Relaxed structures from a DFT study of these cases:
- an As vacancy with added F near the interface of Al2O3 on cation-terminated In0.5Ga0.5As(001)
- an As vacancy near the interface of Al2O3 on cation-terminated In0.5Ga0.5As(001)

They can include metastable forms and reference structures, such as a clean host or a free molecule. Learned potentials proposed many of the starting structures, and made any amorphous part.

A periodic cell (Al58As47FGa28H2In28O98), relaxed in r2SCAN:
262
Lattice="11.849 0 0 0 11.7451 0 0.4268 0.5867 31.418" pbc="T T T"
In 6.539 5.65 0.029
In 0.479 0.128 0.071
Ga 9.112 3.158 0.107
O 7.896 10.619 0.139
Ga 2.681 3.324 0.256
In 11.448 6.659 0.287
In 6.157 0.097 0.464
Ga 2.932 9.201 0.874
Ga 8.995 9.305 0.867
As 4.398 4.771 1.535
As 7.667 1.848 1.681
As 10.294 4.742 1.658
As 1.699 1.687 1.843
As 7.557 7.495 1.759
As 1.556 7.529 1.875
As 10.568 10.812 1.905
As 4.441 10.673 2.018
In 0.08 3.255 3.137
In 5.942 3.311 3.111
Ga 9.053 0.41 3.249
Ga 3.122 6.123 3.207
Ga 8.931 6.108 3.244
In 6.027 9.008 3.288
Ga 3.027 0.383 3.427
In 0.114 9.197 3.384
As 7.662 10.585 4.635
As 10.351 1.881 4.744
As 1.717 4.671 4.658
As 7.585 4.661 4.697
As 10.335 7.608 4.696
As 4.349 7.651 4.736
As 4.463 1.847 4.755
As 1.694 10.649 4.89
In 6.057 0.292 6.139
In 0.114 6.142 6.15
In 6.044 6.204 6.119
Ga 9.002 9.128 6.134
Ga 3.037 3.257 6.218
Ga 8.98 3.268 6.223
In 0.095 0.475 6.31
Ga 3.04 9.12 6.262
As 4.502 4.704 7.587
As 7.6 7.699 7.6
As 10.358 10.585 7.626
As 7.633 1.748 7.654
As 10.374 4.71 7.681
As 1.695 7.598 7.681
As 4.415 10.637 7.65
As 1.624 2.007 7.858
Ga 3.273 6.231 9.022
Ga 8.989 6.231 9.036
Ga 2.994 0.341 9.093
Ga 9.012 0.291 9.108
In 6.067 3.264 9.106
In 11.904 9.077 9.111
In 6.033 9.175 9.092
In 11.977 3.621 9.545
F 2.526 5.031 10.231
As 4.452 1.753 10.537
As 1.669 10.559 10.544
As 10.359 1.758 10.573
As 7.682 4.717 10.552
As 10.367 7.559 10.59
As 4.504 7.657 10.568
As 7.663 10.552 10.578
In 11.974 5.693 11.669
In 11.904 0.241 12.034
In 6.052 0.261 12.038
Ga 8.989 3.196 12.047
In 6.091 6.158 12.029
Ga 2.965 8.99 11.958
Ga 8.986 9.019 12.031
Ga 3.265 3.014 12.217
As 1.567 7.412 13.312
As 4.358 10.474 13.339
As 1.613 1.793 13.5
As 7.608 1.784 13.504
As 10.356 4.648 13.531
As 4.454 4.689 13.488
As 10.319 10.47 13.496
As 7.656 7.588 13.582
Ga 3.056 11.968 14.757
Ga 2.993 6.117 14.882
In 11.819 8.851 14.928
In 5.973 9.134 14.882
Ga 8.99 12.016 14.892
In 5.97 3.166 15.032
In 11.893 3.24 15.114
Ga 9.018 6.054 15.054
As 1.562 10.622 16.147
As 4.476 1.442 16.327
As 4.469 7.545 16.337
As 7.452 10.75 16.3
As 10.364 1.565 16.493
As 7.639 4.535 16.528
As 1.768 4.698 16.48
As 10.385 7.418 16.662
Ga 2.888 9.038 17.387
Ga 8.76 9.097 17.479
Ga 3.063 2.893 17.621
In 6.391 6.438 17.776
In 0.426 0.448 17.992
Ga 8.875 2.807 18
O 1.528 7.987 18.148
In 6.087 0.379 18.276
In 0.492 6.176 18.299
O 7.373 8.15 18.368
O 1.616 2.095 18.571
O 7.853 1.483 18.92
O 4.337 3.321 18.93
H 9.645 3.697 19.011
O 2.813 10.023 19.063
O 8.755 10.149 19.105
O 3.377 6.015 19.498
O 4.345 0.693 19.592
Al 1.364 8.979 19.577
Al 7.229 9.283 19.742
O 5.732 10.236 19.658
O 0.739 4.608 19.752
Al 4.586 4.829 19.774
O 6.075 5.826 19.777
O 11.514 9.328 19.825
O 11.67 11.754 19.933
Al 1.164 2.937 20.059
Al 10.201 10.63 20.113
Al 4.047 10.778 20.129
O 11.809 6.948 20.461
Al 4.392 2.238 20.569
Al 8.031 1.468 20.742
O 11.482 2.49 20.816
O 6.293 2.201 20.89
O 2.286 8.317 20.935
Al 3.117 6.807 20.984
O 9.594 0.481 21.103
O 2.616 2.921 21.077
Al 0.482 5.5 21.238
O 7.217 8.202 21.182
Al 6.218 6.707 21.346
Al 11.027 8.332 21.328
O 4.77 4.019 21.363
O 9.611 9.53 21.399
O 8.589 3.09 21.494
Al 11.448 0.83 21.614
O 3.209 10.614 21.784
Al 10.317 3.277 21.941
Al 6.73 3.685 21.901
O 7.365 11.923 21.917
O 2.146 5.653 21.98
O 4.571 6.925 21.974
O 4.326 1.192 22.167
O 10.984 4.901 22.225
O 6.95 5.435 22.348
O 1.269 0.917 22.379
Al 3.092 4.072 22.428
O 9.919 7.384 22.464
Al 8.517 8.548 22.486
O 0.36 9.043 22.515
Al 2.177 9.242 22.459
Al 6.006 1.083 22.61
Al 9.002 11.49 22.802
Al 2.893 12.097 22.815
O 10.886 11.434 23.013
O 11.033 2.321 23.255
O 6.543 2.693 23.353
Al 10.306 6.021 23.483
O 1.63 3.74 23.602
O 2.903 8.094 23.626
O 4.183 4.746 23.688
O 8.575 9.959 23.66
Al 1.059 2.054 23.785
Al 3.829 6.554 23.794
O 7.626 7.684 23.825
Al 11.827 10.218 23.808
O 8.861 1.163 23.948
Al 7.296 5.984 24.036
O 1.815 10.328 24.056
O 8.973 5.171 24.233
O 6.194 0.458 24.376
O 2.82 1.28 24.354
O 11.775 6.352 24.439
Al 7.354 1.776 24.599
Al 1.208 5.099 24.727
O 5.302 6.806 24.727
Al 10.334 1.68 24.903
Al 8.195 8.937 25.091
Al 2.423 8.975 25.09
O 12.113 1.443 25.232
Al 5.057 4.652 25.24
O 6.819 4.784 25.245
O 2.655 5.935 25.247
O 11.042 9.553 25.233
O 6.373 9.542 25.387
O 9.491 7.562 25.554
Al 8.556 4.142 25.713
Al 11.422 7.765 25.703
O 10.259 3.359 25.788
Al 3.713 1.459 25.88
Al 5.416 8.154 25.888
Al 6.098 11.223 25.855
O 4.645 3.026 25.965
O 7.851 2.518 26.065
O 1.265 8.312 26.209
O 3.748 8.751 26.213
O 9.768 0.498 26.276
O 1.057 4.3 26.311
O 4.592 11.802 26.539
O 8.608 9.7 26.69
Al 10.305 10.505 26.696
Al 0.76 1.048 26.842
O 4.552 5.361 26.907
Al 2.639 5.105 27.022
O 2.415 1.489 27.123
Al 11.44 3.668 27.097
O 11.157 6.569 27.059
Al 9.392 6.654 27.062
O 6.584 7.474 27.085
O 12.116 11.173 27.065
O 6.967 12.049 27.209
O 8.738 5.044 27.257
Al 8.479 1.277 27.372
Al 2.617 8.097 27.599
Al 4.878 3.662 27.738
O 11.57 2.07 27.873
O 1.935 6.454 27.983
Al 7.64 8.844 28.034
Al 5.613 6.335 28.134
O 3.124 3.809 28.211
O 10.831 9.457 28.213
O 4.179 7.563 28.416
O 6.061 9.717 28.44
Al 5.434 12.099 28.359
O 4.935 2.089 28.47
O 8.814 2.669 28.539
O 6.284 4.616 28.481
Al 12.125 6.213 28.46
O 8.876 7.47 28.471
Al 12.223 10.418 28.625
Al 8.029 4.224 28.728
O 11.77 4.499 28.694
O 1.971 9.524 28.694
Al 3.101 1.952 28.757
O 9.253 12.055 28.826
O 3.727 11.899 29.146
Al 10.578 1.414 29.235
Al 5.203 8.571 29.438
Al 9.999 8.485 29.466
O 8.44 9.508 29.523
O 11.449 7.197 29.691
O 11.766 11.776 29.727
O 6.199 7.121 29.751
Al 3.034 10.475 29.769
Al 8.091 11.168 29.799
O 6.532 12.031 29.841
O 1.741 2.135 29.922
Al 0.66 3.543 30.028
O 8.341 4.761 30.44
O 10.908 2.686 30.575
O 4.19 9.385 30.597
H 4.155 3.271 30.706
O 1.513 4.658 31.073
O 10.47 8.844 31.182
O 2.149 10.791 31.254

A periodic cell (Al58As47FGa28H2In28O98, charge +2), relaxed in r2SCAN:
262
Lattice="11.849 0 0 0 11.7451 0 0.4268 0.5867 31.418" pbc="T T T"
In 0.477 0.125 0.028
Ga 9.118 3.138 0.088
O 7.891 10.604 0.123
Ga 2.659 3.323 0.208
In 11.466 6.612 0.258
In 6.156 0.081 0.437
Ga 8.998 9.29 0.825
Ga 2.936 9.195 0.852
As 4.405 4.759 1.502
As 7.67 1.824 1.662
As 10.278 4.729 1.653
As 7.56 7.479 1.732
As 1.699 1.68 1.808
As 1.571 7.498 1.835
As 10.565 10.802 1.873
As 4.45 10.658 2.004
In 0.062 3.225 3.084
In 5.942 3.29 3.052
Ga 9.041 0.379 3.214
Ga 3.152 6.122 3.156
Ga 8.914 6.096 3.222
In 6.038 8.988 3.252
In 0.102 9.149 3.3
Ga 3.039 0.391 3.37
As 1.718 4.66 4.581
As 7.662 10.558 4.626
As 4.491 1.829 4.721
As 10.332 1.86 4.714
As 7.552 4.645 4.681
As 4.372 7.633 4.725
As 10.321 7.601 4.669
As 1.707 10.607 4.781
In 0.142 6.139 6.047
In 6.069 0.271 6.12
Ga 3.05 3.272 6.096
In 6.036 6.183 6.133
Ga 8.99 9.1 6.123
In 11.907 0.344 6.167
Ga 8.929 3.234 6.169
Ga 3.083 9.165 6.179
As 1.738 1.811 7.647
As 4.433 4.674 7.619
As 10.344 4.751 7.588
As 1.65 7.68 7.576
As 7.624 7.654 7.626
As 10.333 10.564 7.624
As 7.606 1.747 7.662
As 4.45 10.606 7.652
Ga 3.352 6.478 8.77
In 11.703 3.012 8.931
Ga 8.956 0.247 9.102
Ga 3.07 0.309 9.12
In 6.018 3.221 9.142
Ga 8.987 6.183 9.083
In 6.041 9.126 9.105
In 11.916 9.111 9.113
As 1.667 10.587 10.545
As 10.315 1.69 10.649
As 4.334 1.843 10.602
As 7.642 4.714 10.551
As 10.423 7.531 10.581
As 4.444 7.604 10.594
As 7.625 10.546 10.613
F 1.617 4.434 11.331
In 6.013 0.345 12.037
Ga 8.957 3.24 12.037
Ga 2.997 9.082 11.962
In 11.945 0.229 12.121
In 6.071 6.131 12.089
Ga 8.996 9.013 12.051
Ga 2.944 3.251 12.151
In 11.95 6.08 12.215
As 4.401 10.506 13.359
As 7.617 1.817 13.507
As 4.403 4.69 13.5
As 1.714 7.629 13.534
As 10.315 10.47 13.519
As 1.613 1.796 13.56
As 10.35 4.578 13.595
As 7.659 7.588 13.583
Ga 3.088 12.005 14.775
Ga 8.986 0.29 14.908
In 6 9.151 14.912
In 5.951 3.195 15.033
Ga 3.08 6.138 14.989
Ga 9.022 6.083 15.093
In 11.811 8.969 15.084
In 11.921 3.198 15.209
As 1.617 10.687 16.204
As 4.5 1.462 16.348
As 7.459 10.777 16.317
As 4.521 7.579 16.403
As 10.361 1.545 16.535
As 7.646 4.544 16.524
As 1.779 4.723 16.511
As 10.391 7.432 16.703
Ga 2.917 9.064 17.428
Ga 8.771 9.128 17.506
Ga 3.077 2.907 17.645
In 6.442 6.447 17.817
Ga 8.88 2.812 18.026
In 0.449 0.458 18.052
O 1.53 8.024 18.147
In 6.093 0.397 18.322
In 0.544 6.196 18.36
O 7.39 8.179 18.387
O 1.618 2.125 18.577
O 7.861 1.494 18.933
O 4.352 3.34 18.933
H 9.646 3.735 19.006
O 2.822 10.045 19.085
O 8.761 10.185 19.114
O 3.367 6.027 19.503
O 4.338 0.713 19.592
Al 1.363 9.004 19.594
O 5.747 10.271 19.663
O 0.748 4.618 19.777
Al 4.583 4.846 19.788
O 6.075 5.839 19.789
Al 7.242 9.311 19.769
O 11.507 9.336 19.819
O 11.688 11.761 19.972
Al 1.167 2.947 20.081
Al 10.207 10.651 20.137
Al 4.055 10.8 20.154
O 11.82 6.956 20.465
Al 4.397 2.251 20.587
Al 8.034 1.476 20.762
O 11.476 2.502 20.81
O 6.295 2.206 20.894
O 2.288 8.327 20.938
Al 3.118 6.818 20.997
O 9.597 0.491 21.116
O 2.624 2.928 21.083
O 7.215 8.216 21.192
Al 0.485 5.51 21.266
Al 11.025 8.341 21.332
O 4.773 4.027 21.369
Al 6.223 6.719 21.365
O 9.607 9.537 21.401
O 8.588 3.1 21.496
Al 11.443 0.859 21.658
O 3.219 10.616 21.795
Al 10.316 3.29 21.943
Al 6.733 3.691 21.911
O 7.364 11.923 21.92
O 2.151 5.663 21.994
O 4.574 6.929 21.979
O 4.328 1.189 22.168
O 10.982 4.909 22.239
O 1.278 0.924 22.387
Al 3.094 4.078 22.438
O 6.951 5.44 22.356
O 9.923 7.391 22.463
Al 8.52 8.553 22.496
O 0.362 9.056 22.509
Al 2.182 9.246 22.467
Al 6.006 1.082 22.621
Al 8.999 11.494 22.816
Al 2.897 12.096 22.826
O 10.882 11.438 23.034
O 11.037 2.301 23.233
O 6.54 2.695 23.359
Al 10.301 6.034 23.495
O 1.629 3.746 23.602
O 2.907 8.095 23.63
O 4.187 4.745 23.695
O 8.577 9.962 23.669
Al 1.078 2.057 23.796
Al 3.834 6.554 23.805
O 7.63 7.686 23.827
Al 11.831 10.221 23.814
O 8.852 1.174 23.95
Al 7.288 5.989 24.047
O 1.82 10.332 24.059
O 8.971 5.174 24.236
O 6.189 0.459 24.382
O 2.825 1.285 24.359
O 11.783 6.361 24.434
Al 7.346 1.781 24.612
Al 1.211 5.107 24.727
O 5.317 6.802 24.725
Al 10.338 1.669 24.892
Al 8.2 8.935 25.096
Al 2.431 8.979 25.094
O 12.116 1.45 25.232
Al 5.065 4.635 25.24
O 6.824 4.775 25.249
O 11.047 9.548 25.234
O 2.662 5.937 25.251
O 6.38 9.538 25.392
O 9.497 7.556 25.547
Al 8.561 4.135 25.703
Al 11.432 7.767 25.7
O 10.261 3.349 25.77
Al 3.717 1.454 25.884
Al 5.424 8.151 25.887
Al 6.097 11.216 25.854
O 4.655 3.014 25.969
O 7.85 2.516 26.083
O 1.273 8.312 26.212
O 3.757 8.749 26.214
O 9.772 0.49 26.266
O 1.062 4.301 26.308
O 4.593 11.795 26.548
O 8.616 9.69 26.698
Al 10.309 10.498 26.695
Al 0.761 1.045 26.84
O 4.562 5.351 26.905
Al 2.647 5.101 27.018
O 11.165 6.564 27.047
O 2.416 1.485 27.125
Al 11.44 3.663 27.079
Al 9.401 6.642 27.05
O 6.594 7.466 27.083
O 12.117 11.17 27.06
O 6.966 12.042 27.206
O 8.758 5.026 27.254
Al 8.482 1.258 27.358
Al 2.624 8.091 27.595
Al 4.887 3.657 27.737
O 11.576 2.071 27.873
O 1.946 6.447 27.984
Al 7.654 8.822 28.035
Al 5.623 6.324 28.124
O 3.13 3.806 28.213
O 10.84 9.445 28.213
Al 5.431 12.101 28.349
Al 12.133 6.203 28.439
O 4.188 7.557 28.412
O 4.939 2.089 28.478
O 6.302 4.603 28.478
O 8.886 7.448 28.467
O 6.087 9.707 28.455
O 8.86 2.646 28.551
Al 12.225 10.416 28.618
Al 8.048 4.202 28.712
O 11.761 4.495 28.68
O 1.973 9.52 28.692
Al 3.105 1.951 28.751
O 9.246 12.026 28.807
Al 10.539 1.431 29.209
O 3.727 11.901 29.15
Al 5.212 8.562 29.432
Al 10.014 8.464 29.456
O 8.455 9.479 29.537
O 6.203 7.108 29.747
O 11.455 7.174 29.679
O 11.753 11.781 29.714
Al 3.037 10.47 29.757
Al 8.08 11.14 29.773
O 6.532 12.025 29.83
O 1.754 2.147 29.931
Al 0.649 3.54 30.004
O 8.348 4.739 30.434
O 10.908 2.68 30.576
O 4.196 9.382 30.591
H 4.168 3.296 30.688
O 1.485 4.664 31.065
O 10.489 8.811 31.182
O 2.152 10.786 31.249
In 6.984 6.214 31.415

A periodic cell (Al58As47FGa28H2In28O98), relaxed in r2SCAN:
262
Lattice="11.849 0 0 0 11.7451 0 0.4268 0.5867 31.418" pbc="T T T"
In 6.53 5.639 0.033
In 0.476 0.117 0.075
Ga 9.101 3.144 0.108
O 7.884 10.605 0.146
Ga 2.676 3.302 0.268
In 11.43 6.646 0.295
In 6.142 0.078 0.472
Ga 2.92 9.184 0.875
Ga 8.98 9.29 0.875
As 4.386 4.754 1.541
As 7.655 1.831 1.685
As 10.277 4.725 1.668
As 7.545 7.477 1.772
As 1.695 1.66 1.86
As 1.542 7.512 1.879
As 10.56 10.794 1.908
As 4.43 10.647 2.031
In 0.071 3.236 3.137
In 5.924 3.288 3.115
Ga 9.042 0.391 3.25
Ga 3.104 6.1 3.212
Ga 8.913 6.088 3.262
In 6.011 8.982 3.305
In 0.101 9.177 3.392
Ga 3.012 0.343 3.451
As 7.652 10.563 4.639
As 10.343 1.86 4.742
As 7.551 4.642 4.712
As 1.701 4.652 4.666
As 10.328 7.587 4.711
As 4.449 1.821 4.767
As 4.328 7.621 4.751
As 1.682 10.6 4.925
In 6.043 0.26 6.148
In 6.007 6.178 6.15
Ga 8.988 9.108 6.142
Ga 3.008 3.224 6.223
Ga 8.963 3.244 6.212
In 0.105 6.12 6.172
In 11.928 0.45 6.316
Ga 3.027 9.057 6.313
As 7.644 1.71 7.64
As 4.481 4.641 7.624
As 7.574 7.684 7.607
As 10.356 10.553 7.633
As 10.333 4.698 7.671
As 4.397 10.609 7.663
As 1.699 7.5 7.768
As 1.602 1.988 7.867
Ga 8.962 6.22 9.041
Ga 2.998 0.339 9.105
Ga 9.012 0.266 9.113
In 6.093 3.205 9.106
Ga 3.299 6.109 9.143
In 6.008 9.146 9.11
In 11.91 9.057 9.126
In 11.93 3.622 9.527
As 4.478 1.727 10.535
As 1.66 10.562 10.55
As 10.345 1.754 10.574
F 2.822 4.704 10.57
As 7.661 4.713 10.556
As 4.49 7.623 10.62
As 10.335 7.567 10.586
As 7.647 10.539 10.582
In 11.932 5.722 11.67
In 6.054 0.26 12.048
In 11.933 0.288 12.049
Ga 8.975 3.198 12.044
Ga 3.271 3.265 11.978
Ga 2.948 8.999 11.975
Ga 8.991 9.042 12.039
In 6.121 6.167 12.086
As 1.557 7.416 13.318
As 4.352 10.483 13.341
As 1.68 1.917 13.381
As 7.609 1.786 13.509
As 10.348 4.648 13.525
As 4.489 4.701 13.518
As 10.339 10.496 13.488
As 7.677 7.623 13.603
Ga 3.048 0.304 14.689
Ga 9.005 0.284 14.89
Ga 3.009 6.131 14.878
In 11.825 8.878 14.936
In 5.967 9.155 14.894
In 5.977 3.167 15.046
In 11.928 3.236 15.068
Ga 9.033 6.072 15.059
As 1.58 10.671 16.112
As 4.471 1.445 16.32
As 4.466 7.565 16.345
As 7.463 10.766 16.299
As 10.381 1.589 16.477
As 7.653 4.547 16.527
As 1.775 4.706 16.466
As 10.399 7.432 16.667
Ga 2.887 9.078 17.373
Ga 8.765 9.105 17.478
Ga 3.067 2.904 17.614
In 6.394 6.447 17.77
In 0.43 0.461 17.98
Ga 8.889 2.82 17.996
O 1.53 8.016 18.132
In 6.093 0.388 18.271
In 0.522 6.187 18.294
O 7.376 8.159 18.364
O 1.622 2.106 18.567
O 7.862 1.494 18.914
O 4.338 3.332 18.926
H 9.662 3.698 19.015
O 2.809 10.048 19.057
O 8.756 10.156 19.105
O 3.368 6.022 19.497
O 4.354 0.704 19.589
Al 1.368 8.995 19.571
O 0.742 4.615 19.749
Al 7.229 9.29 19.739
O 5.732 10.242 19.656
Al 4.582 4.84 19.77
O 6.069 5.839 19.772
O 11.517 9.336 19.825
O 11.672 11.763 19.922
Al 1.168 2.944 20.055
Al 10.204 10.637 20.109
Al 4.049 10.789 20.126
O 11.819 6.958 20.458
Al 4.397 2.249 20.564
Al 8.037 1.476 20.736
O 11.488 2.496 20.818
O 6.298 2.209 20.886
O 2.293 8.331 20.929
Al 3.116 6.817 20.984
O 9.599 0.487 21.1
O 2.618 2.927 21.075
Al 0.485 5.507 21.234
O 7.219 8.208 21.18
Al 6.219 6.714 21.344
Al 11.032 8.338 21.325
O 4.771 4.027 21.359
O 9.614 9.538 21.398
O 8.594 3.096 21.493
Al 11.453 0.833 21.607
O 3.213 10.623 21.783
Al 10.322 3.281 21.941
Al 6.736 3.69 21.898
O 7.37 11.93 21.912
O 2.147 5.661 21.981
O 4.572 6.93 21.972
O 4.33 1.203 22.164
O 10.987 4.907 22.222
O 6.953 5.441 22.344
O 1.272 0.922 22.377
Al 3.094 4.077 22.426
O 9.922 7.389 22.462
Al 8.52 8.552 22.483
O 0.363 9.047 22.513
Al 2.18 9.25 22.457
Al 6.01 1.09 22.604
Al 9.007 11.493 22.797
Al 2.898 12.109 22.809
O 10.891 11.438 23.01
O 11.034 2.328 23.258
O 6.548 2.698 23.349
Al 10.307 6.025 23.48
O 1.631 3.744 23.602
O 2.903 8.098 23.623
O 4.184 4.75 23.687
O 8.576 9.963 23.659
Al 1.058 2.057 23.784
Al 3.829 6.557 23.792
O 7.628 7.687 23.823
Al 11.829 10.22 23.807
O 8.864 1.163 23.947
Al 7.299 5.986 24.033
O 1.814 10.329 24.059
O 8.975 5.173 24.232
O 6.195 0.461 24.373
O 2.821 1.284 24.352
O 11.775 6.355 24.441
Al 7.357 1.778 24.595
Al 1.207 5.101 24.727
O 5.301 6.808 24.727
Al 10.334 1.682 24.904
Al 8.196 8.94 25.089
Al 2.422 8.976 25.089
O 12.113 1.444 25.232
Al 5.057 4.655 25.24
O 6.82 4.787 25.243
O 2.654 5.937 25.247
O 11.041 9.555 25.232
O 6.373 9.544 25.388
O 9.491 7.563 25.555
Al 8.556 4.143 25.712
Al 11.422 7.765 25.704
O 10.258 3.36 25.792
Al 3.713 1.461 25.879
Al 5.415 8.157 25.888
Al 6.099 11.227 25.853
O 4.644 3.028 25.965
O 7.851 2.519 26.063
O 1.264 8.312 26.21
O 3.746 8.751 26.213
O 9.768 0.499 26.279
O 1.056 4.301 26.312
O 4.593 11.803 26.538
O 8.607 9.701 26.69
Al 10.304 10.505 26.696
Al 0.76 1.047 26.842
O 4.55 5.361 26.907
Al 2.638 5.105 27.023
O 2.415 1.489 27.123
Al 11.44 3.667 27.1
O 11.156 6.568 27.061
Al 9.39 6.655 27.061
O 6.581 7.476 27.087
O 12.115 11.173 27.066
O 6.966 12.048 27.211
O 8.735 5.045 27.257
Al 8.477 1.279 27.373
Al 2.617 8.096 27.598
Al 4.876 3.661 27.738
O 11.57 2.067 27.876
O 1.934 6.453 27.985
Al 7.638 8.845 28.033
Al 5.61 6.334 28.134
O 3.123 3.809 28.215
O 10.83 9.454 28.215
O 4.177 7.562 28.417
O 6.058 9.716 28.444
Al 5.432 12.097 28.36
O 4.932 2.087 28.47
O 8.806 2.67 28.538
O 6.28 4.616 28.482
Al 12.124 6.212 28.462
O 8.872 7.469 28.471
Al 12.224 10.413 28.624
Al 8.025 4.223 28.727
O 11.772 4.497 28.698
O 1.972 9.522 28.694
Al 3.099 1.95 28.759
O 9.25 12.056 28.832
O 3.726 11.896 29.148
Al 10.582 1.406 29.237
Al 5.202 8.568 29.44
Al 9.995 8.482 29.467
O 8.439 9.509 29.521
O 11.448 7.194 29.695
O 11.766 11.768 29.73
O 6.195 7.116 29.756
Al 3.034 10.471 29.772
Al 8.087 11.167 29.803
O 6.527 12.029 29.846
O 1.737 2.127 29.924
Al 0.656 3.536 30.033
O 8.334 4.754 30.443
O 10.902 2.678 30.577
O 4.188 9.38 30.601
H 4.147 3.243 30.718
O 1.507 4.638 31.091
O 10.452 8.827 31.189
O 2.146 10.781 31.256
